Calculated properties

Ta₂NbSi in #40 was studied in PBEsol (remark: doubtful: the cell and its end members may not have kept one structure), where its excess enthalpy over a mechanical mixture of Pm3̄n Nb₃Si and Pm3̄n Ta₃Si equals 1.108 meV per atom. Ta₅NbSi₂ in #115 was studied in PBEsol (remark: doubtful: the cell and its end members may not have kept one structure), where its excess enthalpy over a mechanical mixture of Pm3̄n Nb₃Si and Pm3̄n Ta₃Si equals 0.158 meV per atom.